| crystal | space group | functional | calculated band gap [eV] |
|---|---|---|---|
| Rb3Ag2CrBr9 | P-3m1 | HSE06 | 0.00 |
| La2ZnO4 | Pnma | HSE06 | 4.36 |
| Zn4AsNI2 | I-4 | HSE06 | 2.20 |
| LaRuO4F | C2/m | HSE06 | 2.35 |
| Ta2Si2O8(SO4) | Cc | HSE06 | 5.58 |
| FeGeOSe | Pca2_1 | HSE06 | 2.20 |
| La3PuO4Cl4 | Pmm2 | r²SCAN | 0.82 |
| Ag7Ga2 | P-31m | r²SCAN | 0.00 |
| Ca2Pt4CuP3 | P-4m2 | r²SCAN | 0.00 |
| Sr2AuTe | Cmcm | HSE06 | 0.00 |
| Au2PoS | Cm | HSE06 | 0.00 |
| Pb2V5O12 | P2/c | HSE06 | 3.34 |
| Sr2(BO3)Br | P-3m1 | HSE06 | 4.72 |
| Zr4TiTe8 | R-3m | HSE06 | 0.00 |
| Li2BaU2S7 | I4/mmm | HSE06 | 2.02 |
| Rb2PbPuS4 | P2/m | HSE06 | 1.03 |
| MgFe3B4 | Cmcm | r²SCAN | 0.00 |
| rubidium metasilicate (Rb2SiO3) | P2_1/c | HSE06 | 5.18 |
| NbNi6Al | P-6m2 | r²SCAN | 0.00 |
| Ca3PbBr6Cl2 | C2/m | HSE06 | 4.58 |
| K2Hf(BO3)2 | R-3m | r²SCAN | 4.67 |
| Ti4SiN2S | P-6m2 | HSE06 | 0.00 |
| Li2PaRuO6 | R-3 | HSE06 | 2.35 |
| Sc3Co3Zn8 | Immm | r²SCAN | 0.00 |